Calculated properties

When an antiparallel WSe2/MoSe2 van der Waals bilayer with stacking sequence AbA/CbC (bottom layer first) (site order bottom to top, uppercase = anion, coherently strained layers, symmetric double-gate doping, Tel = 300 K, fixed ions) is calculated with r2SCAN+rVV10 (remark: not checked against measurements; rough if the carriers fill a light pocket), the Fermi level minus the valence band maximum with 3×10¹³ holes per cm² is -40 meV, the Fermi level minus the valence band maximum with 1×10¹³ holes per cm² is 8 meV, the Fermi level minus the valence band maximum with 0.3×10¹³ holes per cm² is 45 meV, the Fermi level minus the conduction band minimum with 0.3×10¹³ electrons per cm² is -33 meV, the Fermi level minus the conduction band minimum with 1×10¹³ electrons per cm² is 2 meV and the Fermi level minus the conduction band minimum with 3×10¹³ electrons per cm² is 26 meV. We ran rev-vdW-DF2 on an R-type WS2/MoS2 heterobilayer (WS2 on top) with AbA BcB stacking (site order bottom to top, uppercase = anion, coherently strained layers, symmetric double-gate doping, Tel = 300 K, fixed ions) (remark: not checked against measurements; rough if the carriers fill a light pocket) and found that its Fermi level minus the valence band maximum with 3×10¹³ holes per cm² is -67 meV, its Fermi level minus the valence band maximum with 1×10¹³ holes per cm² is -8 meV, its Fermi level minus the valence band maximum with 0.3×10¹³ holes per cm² is 32 meV, its Fermi level minus the conduction band minimum with 0.3×10¹³ electrons per cm² is -35 meV, its Fermi level minus the conduction band minimum with 1×10¹³ electrons per cm² is -3 meV and its Fermi level minus the conduction band minimum with 3×10¹³ electrons per cm² is 15 meV. When an anti-aligned HfSe2 bilayer in the AbC AcB registry (anions in capital letters, lowest plane first, gate-doped equally from both sides, carrier distribution at 300 K, atoms not allowed to move) is calculated with DFT-LDA (remark: not checked against measurements; rough if the carriers fill a light pocket), the Fermi level minus the valence band maximum with 3×10¹³ holes per cm² is -148 meV, the Fermi level minus the valence band maximum with 1×10¹³ holes per cm² is -56 meV, the Fermi level minus the valence band maximum with 0.3×10¹³ holes per cm² is 8 meV, the Fermi level minus the conduction band minimum with 0.3×10¹³ electrons per cm² is -54 meV, the Fermi level minus the conduction band minimum with 1×10¹³ electrons per cm² is -21 meV and the Fermi level minus the conduction band minimum with 3×10¹³ electrons per cm² is 14 meV. When the AbA BcB AbA polytype of 3-layer MoS2 (anions in capital letters, lowest plane first, gate-doped equally from both sides, carrier distribution at 300 K, atoms not allowed to move) is calculated with rev-vdW-DF2 (remark: not checked against measurements; rough if the carriers fill a light pocket), the Fermi level minus the valence band maximum with 3×10¹³ holes per cm² is -82 meV, the Fermi level minus the valence band maximum with 1×10¹³ holes per cm² is -16 meV, the Fermi level minus the valence band maximum with 0.3×10¹³ holes per cm² is 26 meV, the Fermi level minus the conduction band minimum with 0.3×10¹³ electrons per cm² is -77 meV, the Fermi level minus the conduction band minimum with 1×10¹³ electrons per cm² is -45 meV and the Fermi level minus the conduction band minimum with 3×10¹³ electrons per cm² is -13 meV. We ran rev-vdW-DF2 on a parallel bilayer of InSe in AbbA BccB stacking (sites lettered from the bottom, anions in capitals, doped by two symmetric gates, carriers at 300 K, atoms held fixed) (remark: not checked against measurements; rough if the carriers fill a light pocket) and found that its Fermi level minus the valence band maximum with 3×10¹³ holes per cm² is 22 meV, its Fermi level minus the valence band maximum with 1×10¹³ holes per cm² is 55 meV, its Fermi level minus the valence band maximum with 0.3×10¹³ holes per cm² is 88 meV, its Fermi level minus the conduction band minimum with 0.3×10¹³ electrons per cm² is 58 meV, its Fermi level minus the conduction band minimum with 1×10¹³ electrons per cm² is 135 meV and its Fermi level minus the conduction band minimum with 3×10¹³ electrons per cm² is 380 meV. We ran rev-vdW-DF2 with spin-orbit coupling on an antiparallel bilayer of SnS2 in AbC AcB stacking (sites lettered from the bottom, anions in capitals, doped by two symmetric gates, carriers at 300 K, atoms held fixed) (remark: not checked against measurements; rough if the carriers fill a light pocket) and found that its Fermi level minus the valence band maximum with 3×10¹³ holes per cm² is 20 meV, its Fermi level minus the valence band maximum with 1×10¹³ holes per cm² is 50 meV, its Fermi level minus the valence band maximum with 0.3×10¹³ holes per cm² is 82 meV, its Fermi level minus the conduction band minimum with 0.3×10¹³ electrons per cm² is -39 meV, its Fermi level minus the conduction band minimum with 1×10¹³ electrons per cm² is 0 meV and its Fermi level minus the conduction band minimum with 3×10¹³ electrons per cm² is 53 meV. When a 4-layer MoSe2 slab with stacking order AbA BcB CaC AbA (anions in capital letters, lowest plane first, gate-doped equally from both sides, carrier distribution at 300 K, atoms not allowed to move) is calculated with rev-vdW-DF2 with spin-orbit coupling (remark: not checked against measurements; rough if the carriers fill a light pocket), the Fermi level minus the valence band maximum with 3×10¹³ holes per cm² is -55 meV, the Fermi level minus the valence band maximum with 1×10¹³ holes per cm² is -9 meV, the Fermi level minus the valence band maximum with 0.3×10¹³ holes per cm² is 31 meV, the Fermi level minus the conduction band minimum with 0.3×10¹³ electrons per cm² is -62 meV, the Fermi level minus the conduction band minimum with 1×10¹³ electrons per cm² is -28 meV and the Fermi level minus the conduction band minimum with 3×10¹³ electrons per cm² is 7 meV. We ran DFT-LDA on WSe2 (3 layers, stacked AbA BcB CaC) (anions in capital letters, lowest plane first, gate-doped equally from both sides, carrier distribution at 300 K, atoms not allowed to move) (remark: not checked against measurements; rough if the carriers fill a light pocket) and found that its Fermi level minus the valence band maximum with 3×10¹³ holes per cm² is -72 meV, its Fermi level minus the valence band maximum with 1×10¹³ holes per cm² is -11 meV, its Fermi level minus the valence band maximum with 0.3×10¹³ holes per cm² is 29 meV, its Fermi level minus the conduction band minimum with 0.3×10¹³ electrons per cm² is -63 meV, its Fermi level minus the conduction band minimum with 1×10¹³ electrons per cm² is -29 meV and its Fermi level minus the conduction band minimum with 3×10¹³ electrons per cm² is 7 meV. We ran DFT-LDA on a parallel bilayer of WSi2N4 in AbBcBbA BcCaCcB stacking (sites lettered from the bottom, anions in capitals, doped by two symmetric gates, carriers at 300 K, atoms held fixed) (remark: not checked against measurements; rough if the carriers fill a light pocket) and found that its Fermi level minus the valence band maximum with 3×10¹³ holes per cm² is -62 meV, its Fermi level minus the valence band maximum with 1×10¹³ holes per cm² is -9 meV, its Fermi level minus the valence band maximum with 0.3×10¹³ holes per cm² is 30 meV, its Fermi level minus the conduction band minimum with 0.3×10¹³ electrons per cm² is -27 meV, its Fermi level minus the conduction band minimum with 1×10¹³ electrons per cm² is 2 meV and its Fermi level minus the conduction band minimum with 3×10¹³ electrons per cm² is 25 meV. We ran DFT-LDA on an anti-aligned PtSe2 bilayer in the AbC AcB registry (anions in capital letters, lowest plane first, gate-doped equally from both sides, carrier distribution at 300 K, atoms not allowed to move) (remark: not checked against measurements; rough if the carriers fill a light pocket) and found that its Fermi level minus the valence band maximum with 3×10¹³ holes per cm² is 7 meV, its Fermi level minus the valence band maximum with 1×10¹³ holes per cm² is 44 meV, its Fermi level minus the valence band maximum with 0.3×10¹³ holes per cm² is 78 meV, its Fermi level minus the conduction band minimum with 0.3×10¹³ electrons per cm² is -49 meV, its Fermi level minus the conduction band minimum with 1×10¹³ electrons per cm² is -10 meV and its Fermi level minus the conduction band minimum with 3×10¹³ electrons per cm² is 38 meV. We ran rev-vdW-DF2 with spin-orbit coupling on 2L MoSi2N4 (parallel, AbBcBbA BcCaCcB) (anions in capital letters, lowest plane first, gate-doped equally from both sides, carrier distribution at 300 K, atoms not allowed to move) (remark: not checked against measurements; rough if the carriers fill a light pocket) and found that its Fermi level minus the valence band maximum with 3×10¹³ holes per cm² is -52 meV, its Fermi level minus the valence band maximum with 1×10¹³ holes per cm² is -3 meV, its Fermi level minus the valence band maximum with 0.3×10¹³ holes per cm² is 36 meV, its Fermi level minus the conduction band minimum with 0.3×10¹³ electrons per cm² is -25 meV, its Fermi level minus the conduction band minimum with 1×10¹³ electrons per cm² is 7 meV and its Fermi level minus the conduction band minimum with 3×10¹³ electrons per cm² is 44 meV. When 3-layer WS2 with AbA CaC AbA stacking (anions in capital letters, lowest plane first, gate-doped equally from both sides, carrier distribution at 300 K, atoms not allowed to move) is calculated with r2SCAN+rVV10 (remark: not checked against measurements; rough if the carriers fill a light pocket), the Fermi level minus the valence band maximum with 3×10¹³ holes per cm² is -94 meV, the Fermi level minus the valence band maximum with 1×10¹³ holes per cm² is -21 meV, the Fermi level minus the valence band maximum with 0.3×10¹³ holes per cm² is 22 meV, the Fermi level minus the conduction band minimum with 0.3×10¹³ electrons per cm² is -68 meV, the Fermi level minus the conduction band minimum with 1×10¹³ electrons per cm² is -52 meV and the Fermi level minus the conduction band minimum with 3×10¹³ electrons per cm² is -3 meV.